{"compound": "NiRu2Cu2Al5", "space_group": "Cm", "method": "MS-PBEl", "remark": "doubtful: it includes the strain energy of another functional's geometry", "ΔE_f [eV/atom]": -0.4}
{"compound": "La2AgP2O", "space_group": "C2/m", "system": "(110) surface plane, film thickness 4.0 Å", "method": "r2SCAN", "calculated energy band gap [eV]": 0.9}
{"compound": "GdAgSi", "space_group": "P-62m", "method": "PBEsol", "frequency of the lowest Γ-point optical mode (negative values denote imaginary frequencies) [cm-1]": 89.17}
{"compound": "AgTlS2", "space_group": "C2/m", "method": "HSE06", "remark": "doubtful: this method may have relaxed the cell to another structure than the given one", "calculated energy band gap [eV]": 0.7, "measured": "AgTlS2 (phase not stated): band gap 1.1 eV"}
{"compound": "TiHfZrTaSe8", "space_group": "Cm", "method": "LDA", "calculated energy band gap [eV]": 0.0}
{"compound": "Fe2P-type Pd2Ge", "system": "Al_{Pd} center (4-fold site), doped with 16.7% aluminum", "method": "MS-PBEl", "near-Fermi-level density of states (DOS, window half-width ≈ 0.4 eV) [states/eV per atom]": 0.416}
{"compound": "AgAl2Te4", "space_group": "P-42m", "system": "neutral N_{i} center, pure-element reservoirs, 28-atom supercell", "method": "PBEsol", "E_form [eV]": 0.7}
{"compound": "Pt2CuZn", "space_group": "I4/mmm", "method": "PBEsol", "frequency of the lowest Γ-point optical mode (negative values denote imaginary frequencies) [cm-1]": 99.76}
{"compound": "MgHN", "space_group": "Ama2", "method": "PBEsol", "calculated direct band gap [eV]": 2.542}
{"compound": "CoPtGe2", "space_group": "P21/m", "system": "Au_{Co} center, sublattice concentration 1/8", "method": "HISS", "near-Fermi-level density of states (DOS, window half-width ≈ 0.4 eV) [states/eV per atom]": 0.146}
{"compound": "MoMn2Al", "space_group": "Fm-3m", "system": "(110) surface plane, film thickness 4.1 Å", "method": "LDA", "remark": "doubtful: it includes the strain energy of another functional's geometry", "γ_surf [J m-2]": 2.3}
{"compound": "SrMgPd", "space_group": "Pnma", "system": "(100) surface plane, film thickness 7.5 Å", "method": "optB88-vdW", "near-Fermi-level density of states (DOS, window half-width ≈ 0.2 eV) [states/eV per atom]": 0.413}
{"compound": "BaRh2In", "system": "(10-10) thin film, roughly 12 angstroms thick, using the ordered phase's crystallographic axes, outermost rhodium atoms replaced by iridium", "method": "PBEsol", "nearest-neighbor distance averaged over all atoms [Å]": 2.656, "thickness excluding van der Waals radii [Å]": 10.89, "distance from a substituted site to the nearest host atom in the film [Å]": 2.544}
{"compound": "MgHf2Ni2", "space_group": "P4/mbm", "system": "(100) surface plane, film thickness 10.8 Å", "method": "PBEsol", "near-Fermi-level density of states (DOS, window half-width ≈ 0.2 eV) [states/eV per atom]": 0.824}
{"compound": "TiPt2S5Se", "space_group": "P3m1", "method": "r²SCAN+D3(BJ)-ATM", "ΔE_f [eV/atom]": -0.8}
{"compound": "MnBiS2Br", "space_group": "C2/m", "system": "neutral Mn vacancy (next to 4 Br and 2 S), 30-atom cell, from the pure elements", "method": "PET-OMat-S (machine-learned potential)", "remark": "not the ground state", "E_form [eV]": 1.4}
{"compound": "NbTi3O8", "space_group": "Pmm2", "system": "neutral Vac_{Ti} center (site 2 of 3), 24-atom supercell", "method": "PBEsol", "remark": "doubtful: a missing or small moment may come from starting with too little spin, or none", "near-Fermi-level density of states (DOS, window half-width ≈ 0.4 eV) [states/eV per atom]": 0.698}
{"compound": "Mn6Rh5Pd", "space_group": "Cmmm", "method": "PBEsol+DMFT", "maximum dynamically screened moment of a d shell in the paramagnetic state [μB]": 3.807, "largest instantaneous d-shell moment m_inst [μB]": 3.930}
{"compound": "CuIn2AsTe2", "space_group": "I-4m2", "system": "(100) surface plane, film thickness 6.5 Å", "method": "r2SCAN", "γ_surf [J m-2]": 0.5}
{"compound": "RbCrSe2", "space_group": "R3m", "method": "PBEsol", "cell volume per atom [Å³ per atom]": 24}
{"compound": "iron(II) niobate (FeNb2O6)", "space_group": "C2/m", "system": "(010) surface plane, film thickness 5.6 Å", "method": "r2SCAN", "EA [eV]": 3.1}
{"compound": "6H-BaFeO3", "space_group": "P63/mmc", "system": "Na_{Ba} center (site 2 of 2), sublattice concentration 1/6", "method": "r2SCAN", "near-Fermi-level density of states (DOS, window half-width ≈ 0.4 eV) [states/eV per atom]": 0.171, "spin polarisation near the Fermi level [%]": -90.48, "total magnetization of the cell [μB]": 21, "maximum atom-resolved spin moment [μB]": 3.778}
{"compound": "Sc5PSe4", "space_group": "I4/m", "system": "I substituting for Se, 1 in 12", "method": "r2SCAN", "near-Fermi-level density of states (DOS, window half-width ≈ 0.4 eV) [states/eV per atom]": 0.484}
{"compound": "ordered K0.75Na0.25HS", "space_group": "P1", "method": "PET-OMAD-S (machine-learned potential)", "bulk modulus B_0 [GPa]": 9}
{"compound": "Ti2Rh6B", "space_group": "Fm-3m", "system": "(111) surface plane, film thickness 18.0 Å", "method": "HSE06", "remark": "doubtful: it includes the strain energy of another functional's geometry", "γ_surf [J m-2]": 2.5}
{"compound": "Mg2NbRh4In", "space_group": "P4/mmm", "system": "Pt_{Rh} center, sublattice concentration 1/16", "method": "HISS", "near-Fermi-level density of states (DOS, window half-width ≈ 0.4 eV) [states/eV per atom]": 0.241}
{"compound": "Ta4Pd", "space_group": "Fmmm", "system": "(010) surface plane, film thickness 9.0 Å", "method": "r2SCAN", "calculated energy band gap [eV]": 0.0}
{"compound": "Mg4Y5Ag", "space_group": "P4/mmm", "system": "neutral Vac_{Y} center (site 2 of 3), pure-element reservoirs, 40-atom supercell", "method": "LDA", "remark": "doubtful: it includes the strain energy of another functional's geometry", "E_form [eV]": 1.7}
{"compound": "Zr2Sn", "space_group": "P63/mmc", "system": "Hf_{Zr} center (11-fold site), sublattice concentration 1/24", "method": "PBEsol", "substitution energy [eV]": 0.3}
{"compound": "NbN", "space_group": "I41md", "method": "MACE-MPA-0+D3(BJ) (machine-learned potential)", "ΔE_f [eV/atom]": -1.1, "measured": "NbN (phase not stated): formation enthalpy -59 kcal/mol (298 K)"}
{"compound": "Sc10Bi5Sb3Te2", "space_group": "Amm2", "method": "PET-OMat-S (machine-learned potential)", "S-wave velocity of the polycrystalline material [km s⁻¹]": 2.114, "elastic-constant Debye temperature T_D [K]": 235.3}
{"compound": "VCr3", "space_group": "P4/mmm", "method": "r²SCAN+rVV10", "near-Fermi-level density of states (DOS, window half-width ≈ 0.4 eV) [states/eV per atom]": 0.566}